First-principles data

When the reaction Ti(CH3)Cl3* + SiCl3* → Ti(CH3)Cl2* + SiCl4* on Si/Ti-terminated C54-TiSi2(131) (axes a < b < c) is calculated with r2SCAN+rVV10//rev-vdW-DF2 (remark: this method puts whole depositions too far uphill), the reaction energy (each species adsorbed separately) is 1.41 eV.
When the reaction Si-C + CH3OH → Si-OCH3 + H-C of one molecule with one Si-C bond in hydrogenated amorphous silicon carbide (a-SiC:H, 42 at.% H, Si40C44H60 cell) (single typical site, bond length 1.86 Å, target Si coordination: 1 H and 3 C, leaving C coordination: 4 Si, angles to the bond at C: 95°, 104°, 109°) is calculated with r2SCAN on r2SCAN+rVV10 geometries (remark: the same calculation in r2SCAN+rVV10 missed its lab check on reaction energies; the glass is a bond-switching model), the reaction energy (from the free gas and the empty glass, negative if favourable) is 1.59 eV.
We ran optB88-vdW//rev-vdW-DF2 on the dissociation of adsorbed CH3CH2OH into adsorbed CH3CH2O and H on CH2CHCH2-precovered Mo(110) (2.7 CH2CHCH2 per nm²) (lateral cell area: 1.12 nm²) (remark: not checked against measurements) and found that its reaction energy (each species adsorbed separately) is -1.60 eV.
We ran RPBE//rev-vdW-DF2 on Al(CH3)3* + WOF4* → Al(CH3)3F* + WOF3* on W(110) (remark: this method puts whole depositions too far uphill; a pose with a barely broken bond is lower) and found that its reaction energy (each species adsorbed separately) is -0.75 eV.
We ran RPBE//rev-vdW-DF2 on the dissociation of adsorbed CCHCHCHC into adsorbed CCHCHCC and H on Al/Co-terminated CoAl(110) with 13.2 preadsorbed Al atoms per nm² (lateral cell area: 0.91 nm²) (remark: not checked against measurements; the surface itself rearranges) and found that its reaction energy (each species adsorbed separately) is 0.45 eV.
We ran r2SCAN+rVV10//rev-vdW-DF2 on the surface reaction CH3CCH2N(CH3)CH3_ads → N(CH3)2_ads + CH3CCH2_ads on Ni2Al3(10-11), Al termination (remark: not checked against measurements) and found that its reaction energy (each species adsorbed separately) is -0.73 eV.
We ran rev-vdW-DF2 on r2SCAN+rVV10 geometries on the reaction Si-H + HBr → Si-Br + H2 of one molecule with one Si-H bond in Si-rich a-SiN:H with 13 at.% H (Si52N56H16 model) (at one 1.48 Å Si–H bond selected for a low transition-state energy, attacked Si coordinated by 1 H and 3 N, leaving H by 1 Si) (remark: the same calculation in r2SCAN+rVV10 missed its lab check on reaction energies; the glass is a bond-switching model) and found that its reaction energy (from the free gas and the empty glass, with the by-product removed to the gas, negative if favourable) is -0.64 eV.
When ring cleavage of surface-bound cyclo[C(CHC)CH(O)CHCCH] to give the open-chain species CHCCHCH(O)CCHC* on Rh(100) is calculated with RPBE//rev-vdW-DF2 (remark: not checked against measurements), the reaction energy (each species adsorbed separately) is -0.61 eV.